Calculated properties

Calculations on a V_N–O complex near the Si3N4/polar Al0.25Ga0.75N interface (site in Al0.25Ga0.75N, distance to interface 1 = 3.9 Å, Al0.25Ga0.75N(0001) metal face next to Si3N4) with HSE06 (remark: one site in one model; shallow levels aren't counted) yield a stable charge state q for EF anywhere in the Al0.25Ga0.75N band gap of 1 e.